r2SCAN+rVV10 run on (2×1)-reconstructed Si(100) carrying one Cl on every dimer atom, etch step (*Si)2(*SiCl)SiCl + Cl2(g) → (*Si)2SiCl2 + *SiCl2 (Cl2 breaking the Si-Si dimer bond), 1.18 nm² supercell finished: zero-point correction to the adsorption energy before reaction = 0.01 eV, zero-point correction to the reaction energy (from the separated reactants to the product) = 0.05 eV
HSE06 on r2SCAN geometries run on amorphous In-Ga-Zn oxide (In:Ga:Zn = 1:3:2), Zn atom (neighbours O at 2.01, 2.02, 2.09 and 2.10 Å; H at 1.94 Å; nearest metal Ga at 2.89 Å; 1.94 Å from the defect) at interstitial H (charge 0; as H on metal; nearest metals Zn at 1.9 Å, In at 2.2 Å, Ga at 2.2 Å, Ga at 3.1 Å and Ga at 3.3 Å) (remark: a learned potential made the glass; the structure isn't a minimum in HSE06; the isotropic part lacks core polarization; this form is never the stable one in HSE06) finished: isotropic ⁶⁷Zn hyperfine coupling = -16.9 MHz, principal ⁶⁷Zn hyperfine value (smallest in size) = -9.5 MHz, principal ⁶⁷Zn hyperfine value (middle in size) = -19.6 MHz, principal ⁶⁷Zn hyperfine value (largest in size) = -21.7 MHz
transition-state theory on PBE0-D3(BJ) on r2SCAN+rVV10 geometries run on low-density a-SiO2, one Cl2 molecule (remark: not checked against measurements; the glass is a bond-switching model; may hold only below about 10^3 Pa; uncertain by an order of magnitude or more; a real film may be far more permeable) finished: log10 of the permeability in mol/(m s Pa) (dilute gas, 25 °C, median over 5 cells) = -14.4
r2SCAN+rVV10 run on w-AlN:La with La at 16.7% of cation sites, (0001) film, ε_xx = ε_yy = -1%, single SQS cell (Al40La8N48) finished: volume per cation site = 23.36 Å³, c/a ratio = 1.627, mean internal parameter u = 0.3795, mean in-plane stress (positive if tensile) = -3.6 GPa
PBEsol on r2SCAN+rVV10 geometries run on Hf-for-Nb substitution at a (11-20)-plane 180° domain wall in the R3c phase of LiNbO3, Y wall, defect charge -1 e, site (0.5, 0.5, 0.5) of the paraelectric rhombohedral parent cell, A_wall = 82 Å² per defect (remark: not checked against measurements) finished: barrier for the same area of wall without the defect = 0.172 eV
r2SCAN+rVV10 with PBEsol's Born charges and ε∞ run on rutile-phase TiO2 doped substitutionally with 2 Al in place of Ti and interstitially with 2 H per 8 formula units, lowest-energy configuration found, relaxed to zero stress, space group P1, ideal rutile axes with a ≤ b, single domain at 0 K and constant strain (remark: this method missed its lab check; undoped rutile TiO2 comes out much too soft) finished: lowest principal static permittivity = 39.4, middle principal static permittivity = 46.5, highest principal static permittivity = 71.2
DD-PBE0 run on O-vacancy defect in a-In-Ga-Zn-O of metal composition In:Ga:Zn = 3:1:1 (atomic), Δμ = 0 relative to ½O2, E_F = CBM, sample 6 with 168 atoms (remark: a learned potential made the glass; not checked against measurements) finished: formation energy at the most stable site (charge +2) = 2.25 eV, formation energy at the most stable site (charge 0) = 2.33 eV
r2SCAN+rVV10 run on calcium- and germanium-codoped wurtzite AlN, with 8.33% and 8.33% of cation sites occupied, respectively, σ = 0, Al40Ca4Ge4N48 SQS (one configuration), homogeneous P reversal, wurtzite → h-BN-like → inverted wurtzite (remark: this method missed its lab check; real films switch at far lower fields) finished: intrinsic coercive field from the path's steepest slope (forward) = 32.8 MV/cm, intrinsic coercive field from the path's steepest slope (backward) = 32.9 MV/cm